Calculated properties

According to DFT-r2SCAN, Ba2Zn4Ga3Ge (barium zinc gallium germanide) [P-4m2, no. 115] has a formation enthalpy of -0.37 eV/atom.
According to r2SCAN+U+rVV10, K2MgMnBr6 [P21/c] has a mean net atomic charge of K from Bader analysis of 0.85 e, a mean net atomic charge of Mg from Bader analysis of 1.72 e, a mean net atomic charge of Mn from Bader analysis of 1.38 e and a mean net atomic charge of Br from Bader analysis of -0.80 e.
According to r2SCAN+U, ordered Rb0.5K1.5MnF6 [P-4m2, no. 115] has a net spin moment of 0.00 Bohr magnetons per atom.
According to DFT-HSE06, CsCaYCl6 (cesium calcium yttrium chloride) [P312, no. 149] has a theoretical smallest direct gap of 6.95 eV and a theoretical band gap including spin-orbit coupling of 6.87 eV.
At the r2SCAN+rVV10 level, ordered In0.5Al0.5Se [C2/c, no. 15] shows an E(VB) − E(VB−1) of 1.57 eV.
According to DFT-r2SCAN, Y3NiGa5 [P-62m] has a ρλ product along the least favorable axis of 33.1 ×10⁻¹⁶ Ω m².
At the r2SCAN + spin-orbit coupling level, Y2Ge2O7 [C2/m] shows a magnitude of the valence-band spin splitting of 0.00 meV, a valence-band linear Rashba/Dresselhaus spin-splitting coefficient of 0.00 eV Å, a conduction-band spin splitting of 0.00 meV and a spin-splitting strength α in the conduction band of 0.00 eV Å.
According to DFT-r2SCAN, the Ba-Au-Al compound BaAu4Al4 [I4/m, no. 87] has an elastic constant C11 of 132 GPa, an elastic constant C12 of 83.6 GPa, an elastic constant C13 of 45.4 GPa, an elastic constant C33 of 194 GPa, an elastic constant C44 of 30.7 GPa and an elastic constant C66 of 55.6 GPa.